PbHgSeTe [P4mm] by DFT-r2SCAN (remark: doubtful) -> electronic DOS in a window of about ±0.2 eV centered on the Fermi energy 0.415 states/eV per atom
Rb2ZnCl2Br2 [I4/mmm] by optPBE-vdW -> Debye temperature (elastic) 152.2 K
WCo [Pm-3m] by DFT (LDA) (remark: not the ground state; doubtful) -> volume 12.6 Å³ per atom
PtAg₃ [I4/mmm, #139] by DFT-r2SCAN -> volume 16.6 Å³ per atom
andalusite (Al₂SiO₅) by DFT-PBEsol -> orientationally averaged effective hole mass (harmonic average) 3.055 mₑ, median of the optical transition energies 12.54 eV
PbHgTe₂ [C2/m, #12] by DFT-r2SCAN -> electronic DOS in a window of about ±0.2 eV centered on the Fermi energy 0.267 states/eV per atom
FeCoNi₆ [Cmcm, #63], (010) in-plane biaxial strain of +0.5% by MACE-MPA-0 (machine-learned potential) -> E_strain 0.486 meV/atom, half-trace of the in-plane stress tensor (compression negative) 1.388 GPa
CoPd₃Ni₄ [I4/mmm, #139] by DFT-HSE06 -> magnetization M 0.78 Bohr magnetons per atom
Na₂MnSnTe₄ [P4̄, #81] by DFT-PBEsol -> magnetization M 0.00 Bohr magnetons per atom
CsTlZn2P2 [P-3m1] by DFT-PBEsol -> computed energy band gap 0.28 eV
Mg₂InSbO₆ [R3, #146] by DFT-HSE06 -> computed energy band gap 4.10 eV
HfZrSe₂Te₂ [P3̄m1, #164] by r2SCAN+rVV10 -> formation energy per atom -1.28 eV per atom
Sr4CuAuAs2 [P4/mmm], P4/mmm order with 67% unlike pairs by DFT-r2SCAN -> computed energy band gap 0.00 eV
MnPd11 [Immm], spins ferromagnetic by DFT-r2SCAN -> magnetization M 0.67 Bohr magnetons per atom
AuInGeSe₂S₂ [C2, #5], uniaxially strained by -0.8% along [100] by PET-OMat-S (machine-learned potential) -> volume 25.5 Å³ per atom
Ba₃Sc₂Cu₂O₅S₂ [I4/mmm, #139], (110) in-plane biaxial strain of -0.5% by MACE-MPA-0 (machine-learned potential) -> volume 16.9 Å³ per atom
ScNi2Si3 [I4/mmm], +1% uniaxial strain along [100] by DFT-r2SCAN -> electronic DOS in a window of about ±0.4 eV centered on the Fermi energy 0.455 states/eV per atom, E_strain 0.763 meV/atom, uniaxial stress (tension positive) 1.813 GPa
Zr2BAs [Cmcm] by MS1 -> formation energy per atom -0.81 eV per atom
WMo [Cmm2], +2% biaxial strain in the (001) plane by WC -> volume 16.0 Å³ per atom
ZrNiBi [Cmcm, #63] by r2SCAN+D3(BJ) -> lattice parameter along the a axis 3.264 angstrom, b lattice parameter 19.76 angstrom, length of lattice vector c 4.025 angstrom, density 9.185 g/cm3, mean distance to the closest neighbouring atom 2.610 angstrom
In₂HfBr₂I₄ [C2/m, #12] by DFT-PBEsol (remark: doubtful) -> m_e* 0.91 mₑ
BaCoZnAl [R3m, #160], (112̄0) in-plane biaxial strain of +4.5% by DFT-r2SCAN -> strain perpendicular to the (112̄0) plane -2.667 %
In₃Se₄ [R3̄m, #166] by TASK -> computed energy band gap 0.00 eV; vs experiment: In3Se4 (phase not stated): optical gap 0.55 eV (approximate, self-doped n-type)
Co₄PtNi₅ [C2/m, #12] by DFT-PBEsol -> magnetization M 1.04 Bohr magnetons per atom
Sc₂Co₂Al [Immm, #71] by PBEsol+DMFT -> largest persistent d-electron local moment in the paramagnet 0.152 μB, largest instantaneous d-shell magnetic moment 1.408 μB, quasiparticle mass renormalization 1.226
Hg2PoTe [P4/mmm], +3% uniaxial strain along [110] by DFT (LDA) (remark: doubtful) -> E_strain 8.806 meV/atom
Zn2InSb2 [I4/mmm] by DFT-HSE06 (remark: doubtful: it includes the strain energy of another functional's geometry) -> formation energy per atom 0.02 eV per atom
MnTiCl6 [R-3] by SCAN -> largest local spin magnetic moment μ_spin 4.398 μB
Nb₃Co₂Mo₂ [R3̄m, #166] by DFT-PBEsol -> electronic DOS in a window of about ±0.2 eV centered on the Fermi energy 1.098 states/eV per atom, spin polarization P close to the Fermi level 5.04 %, largest local spin magnetic moment μ_spin 1.244 μB
CaLu₃Se₄ [Cmmm, #65] by SevenNet-0 (machine-learned potential) (remark: without LO-TO splitting) -> top zone-centre optical mode 206 cm⁻¹
CaO₆I₂ [C2/c, #15] by r2SCAN+rVV10 (remark: doubtful) -> orientationally averaged effective hole mass (harmonic average) 2.053 mₑ
Ag₂BiSbO₄ [C2, #5] by DFT-r2SCAN -> minimum optical phonon frequency ω_min at the Γ point (imaginary modes negative) 21.66 cm⁻¹, orientationally averaged electronic relative permittivity ε_r,∞ 5.598, n_∞ (orientational average) 2.366